Simulation summary

Calculations on an O atom (neighbours Ga at 1.83 Å (which has 4 O), Zn at 1.91 Å (4 O), In at 2.16 Å (5 O); 2.75 Å from the defect) at an O vacancy holding two H (charge +1; as two H on metals; the missing O was bonded to 1 In, 1 Ga and 2 Zn; nearest metals Ga at 1.7 Å, Zn at 1.9 Å, Zn at 2.3 Å, In at 2.8 Å and Zn at 3.5 Å) in amorphous oxide with a metal composition of In:Ga:Zn = 1:3:2 with LAK on r²SCAN geometries (remark: a learned potential made the glass; this form is never the stable one in HSE06) yield a one-third of the trace of the ¹⁷O hyperfine tensor of -10.3 MHz, a ¹⁷O hyperfine coupling A$_{xx}$ (smallest-magnitude principal value) of -5.9 MHz, an intermediate-magnitude principal component of the oxygen-17 hyperfine interaction of -6.0 MHz and a principal ¹⁷O HFCC (largest in magnitude) of -19.0 MHz.
Calculations on a missing zinc atom paired with a copper atom occupying a zinc lattice site in wurtzite zinc monoxide (space group P6$_3$mc) (charge -2, spin 1/2, about Cs symmetry, nucleus: O with 4 Zn at 1.96 to 1.99 Å, 4.87 Å from the atom with the most spin, mean of 2 alike) with DD-PBE0 on HSE06 geometries (remark: the sign means little, as η is near 1) yield a C$_Q$(¹⁷O) of -0.30 MHz.
With r²SCAN+rVV10, we obtain for polar orthorhombic (Pca21) Hf0.5Zr0.5O2 with Y on 6.25% of the cation sites and compensating vacancies on 1.56% of the O sites ((001) film at -2% biaxial strain, one quasi-random Hf15Zr15Y2O63 cell, single domain, axis 1 the long one and 3 along the polarization as counted from fluorite) an electronic (clamped-ion) part of the piezoelectric coefficient e33 of 0.64 C/m², an e33, ionic part of -1.55 C/m² and a C33 (clamped-ion) of 449 GPa.
With DFT-r2SCAN, we obtain for O-site N in amorphous In-Zn mixed oxide ([In]:[Zn] = 1:1) (site: O, original first shell: 3 Zn at 1.92/1.96/2.04 Å + 1 In at 2.21 Å) (remark: a learned potential made the glass; not checked against measurements, and a related check on crystals missed; a single hole may be bound too weakly; one site in one model; in a larger cell the conduction band may take its electrons) a (0/−) CTL below the CBM of 0.07 eV and an acceptor ionization energy (0/−) of 0.84 eV.
Calculations on a self-trapped-hole peroxide center with net charge +2 in amorphous Ga-Zn mixed oxide ([Ga]:[Zn] = 2:1) (within a few Å of an O site at E$_V$, initially d(O–Ga) = 1.82 Å and d(O–Zn) = 1.90, 1.93 Å, E$_F$ = E$_C$, vs. pristine film) with DFT-r2SCAN (remark: a learned potential made the glass; not checked against measurements, and a related check on crystals missed; one site in one model; the holes would rather be in the valence band) yield a charged-state formation energy (q = +2) of 4.58 eV.
Calculations on the reaction Hf-O + H2O → Hf-OH + H-O of one molecule with one Hf-O bond in a-HfO$_2$ (lowest-lying among such bonds considered) with r²SCAN on r²SCAN+rVV10 geometries (remark: barely checked against measurements; a learned potential made the glass; probably about 0.2 eV too low, to judge by coupled cluster on molecules; the search is unsure in glasses with a metal; the molecule may have easier ways to react; the attacked bond doesn't fully break) yield an energy of the transition state with respect to the separated reactants (free molecule and glass) of -0.82 eV.
With ωB97M-V/SMD//B3LYP-D4 with no outer waters, we obtain for the aqueous conversion of [Cu(C4H4O4)(H2O)5] (octahedral, doublet, ligand bound by 1 carboxyl O) to [Cu(C4H4O4)(H2O)2] (square planar, doublet, ligand bound by 2 carboxyl O) (balanced by liquid water; ligand, in any protonation state: succinate) (remark: not checked against measurements) a standard free energy change ΔG° at 25 °C of -1.7 kJ mol⁻¹.
With DFT-HSE06, we obtain for a cadmium atom occupying a tin lattice site in cassiterite (tin(IV) oxide) (remark: the host's gap may be too narrow) an acceptor ionization energy (0/−) of 0.93 eV, a (0/−) CTL below the CBM of 1.93 eV, a (−/2−) CTL above the VBM of 1.29 eV and a (−/2−) CTL below the CBM of 1.57 eV.
With PBE0-D3(BJ), we obtain for the gas-phase reaction La(acac)3 → La(acac)2 + acac (acac: acetylacetonato) (remark: not checked against measurements) a bond dissociation enthalpy at 298 K of 466.5 kJ mol⁻¹ and an entropy of reaction, ΔS$_{rxn}$ (T = 298 K, P = 1 bar) of 199 J/(mol K).
Calculations on the surface reaction SiH$_2$N(C(CH$_3$)(NCH$_3$))(CH$_3$)(ads) → SiHN(C(CH$_3$)(NCH$_3$))(CH$_3$)(ads) + H(ads) on Ir(111) with r²SCAN+rVV10//rev-vdW-DF2 (remark: the same calculation in rev-vdW-DF2 missed its lab check; the saddle is mainly another motion than the bond's breaking) yield a reaction barrier measured from the adsorbed reactant of 0.00 eV.
Calculations on Al(CH3)2 adsorbed on Al-terminated θ-CuAl2(001) precovered with 2.2 acac per nm² (1.83 nm² cell, acac: acetylacetonate) with rev-vdW-DF2 (remark: the surface itself rearranges; the layer has a lower arrangement that the search missed) yield a net charge of the adsorbed species by Bader analysis of 0.60 e, a Δφ on adsorption of -0.31 eV and a highest-frequency harmonic mode of the adsorbate of 2998 cm⁻¹.
Calculations on a Ga atom (bonded to 4 O; 2.50 Å from the defect) at interstitial H (charge +1; as a hydroxyl; nearest metals Zn at 2.3 Å, Ga at 2.5 Å, In at 2.6 Å, Zn at 2.8 Å and In at 2.9 Å) in low-density amorphous InGaZnO$_4$ (5.53 g/cm³) with HSE06 on r²SCAN geometries (remark: such values missed their lab check; a learned potential made the glass) yield a ⁷¹Ga NMR quadrupolar coupling parameter C_Q of 7.3 MHz.
Calculations on chlorine substituting for oxygen in amorphous indium gallium zinc oxide (In:Ga:Zn = 2:3:1) (on a fourfold O site with Ga (1.87, 2.04 Å) and In (2.26, 2.41 Å) neighbors in the pristine host, Fermi energy at the conduction band edge, with respect to ½Cl$_2$ and ½O$_2$) with DFT-r2SCAN (remark: a learned potential made the glass; not checked against measurements; one site in one model; may include the glass's own relaxation) yield a charged-state formation energy (q = +1) of 1.84 eV.
With scalar-relativistic r²SCAN, we obtain for an isolated neutral Ar–La atom pair (different orbitals for different spins, lowest state found) a ⟨S^2⟩ at 1.2 Å separation of 8.76, a ⟨S^2⟩ at 1.3 Å separation of 3.84, a ⟨S^2⟩ at 1.4 Å separation of 3.76, a ⟨S^2⟩ at 1.5 Å separation of 0.76, a ⟨S^2⟩ at 1.6 Å separation of 0.76 and a ⟨S^2⟩ at 1.8 Å separation of 0.77.
Calculations on the gas-phase protolysis CoCp(CO)2 + CH3OH → Co(CH3O)(CO)2 + CpH with PBE0-D3(BJ)//ωB97X-D3(BJ) (remark: the same calculation in ωB97M-V missed its lab check on activation energies; the saddle lies below the separated products) yield an activation enthalpy at 298 K relative to the separated reactants on the triplet surface of 105.0 kJ mol⁻¹.
Calculations on randomly placed P atoms on Si sites in NiSi2 (space group Fm-3m) (2.9 per 100 lattice sites, or 4% of the Si sites) with DFT-PBEsol yield a closest P···P contact of 2.82 Å, a shortest P–Ni distance of 2.31 Å, a shortest P–Si distance of 2.65 Å, a closest Ni···Ni contact of 3.77 Å, a shortest Ni–Si distance of 2.31 Å and a closest Si···Si contact of 2.64 Å.
Calculations on a Cl atom (bonded to Zr; one of 4 alike) of intact adsorbed ZrCl4 on α-quartz SiO2(0001) with 9.7 geminal silanols per nm² (coverage 0.70 per nm²) with HSE06 ΔSCF on r²SCAN+rVV10 geometries (remark: not checked against measurements) yield a Cl 2p3/2 XPS chemical shift referenced to the Cl atom bonded to Zr in the free ZrCl$_4$ molecule of -1.83 eV.
With r²SCAN+rVV10, we obtain for the etch step (*N)2SiF2 + H(g) → (*N)SiF2• + *NH (H• breaking the Si-N back bond, from the N side; once the site has reacted with 1 HF; the site also has a dative bond to *NH2) on β-Si3N4(0001) with 6.0 NH2 and 6.0 NH per nm² (1.50 nm² cell) a net Bader charge on the reacting Si atom at the saddle point of 3.27 e, a net Bader charge on the reacting N atom at the saddle point of -2.11 e and a net Bader charge on the reacting H atom at the saddle point of -0.09 e.
Calculations on electron-impact ion-pair formation from gas-phase FeF$_2$(CO)$_4$ producing FeF$_2$(CO)$_3$⁻ and CO⁺ with ωB97M-V//ωB97X-D3(BJ) (remark: not checked against measurements; far from the other functionals; a ground state's spin is unsure) yield a thermochemical reaction threshold ΔE(0 K) of 12.50 eV.
With DFT-r2SCAN, we obtain for tetragonal ZrO$_2$ (P42/nmc) doped with nitrogen on 3.12% of the anion sites, charge-balanced by oxygen vacancies on 1.56% of the O sites (Zr$_{32}$O$_{61}$N$_2$ cell, energetically most favorable orientation of this phase when held to the polar phase's (001) plane at -2% equibiaxial strain) (remark: not checked against measurements) a mean electronic dielectric constant of 5.18.
With r²SCAN+rVV10, we obtain for Gd-doped wurtzite GaN with Gd on 16.7% of cation sites ((0001) epitaxial film, biaxial strain of +1%, alloy modelled by one Ga$_{40}$Gd$_8$N$_{48}$ SQS, spatially uniform P reversal passing through hexagonal BN-like layers) (remark: this method missed its lab check; real films switch at far lower fields) a homogeneous-switching coercive field from the path's steepest slope, forward of 34.9 MV/cm and an E$_c$ (intrinsic, max. path slope, backward) of 35.0 MV/cm.
Calculations on a zirconium atom occupying an aluminum lattice site in wurtzite aluminium nitride (direction-averaged, q = +1, n$_{def}$ = 1e20 cm⁻³, carrier-phonon scattering not included) with PBEsol (partly with r²SCAN force constants) + T-matrix and Boltzmann transport (remark: the same calculation in r2SCAN missed its lab check on dopants that give free carriers; the defect's scattering is probably a little low) yield a lattice thermal conductivity κ$_L$ at room temperature including only the force-constant perturbation of the defect of 200 W m-1 K-1.
Calculations on oxygen hopping between interstitial positions in tantalum(III) nitride (space group P-6m2) (∥ [001], fastest axis) with RPBE + harmonic transition-state theory on rescaled r²SCAN geometries and vibrations (remark: not checked against measurements; a lower path may have been missed; most of the impurity would be trapped at vacancies, so a measured diffusivity would be lower) yield a log10 diffusivity (m²/s, T = 100 °C) of -56.0, a log10 diffusivity (m²/s, T = 400 °C) of -33.7, a log10 diffusivity (m²/s, T = 800 °C) of -23.3, an activation energy for diffusion from the Arrhenius slope at 400 °C of 3.71 eV and a base-10 logarithm of the Arrhenius prefactor for diffusion in m²/s at 400 °C of -5.9.
With ωB97M(2)//PBE0-D3(BJ), we obtain for the gas-phase reaction ScBr → Sc + Br (remark: not checked against measurements; a ground state's spin is unsure) a bond dissociation enthalpy at 298 K of 361.5 kJ mol⁻¹.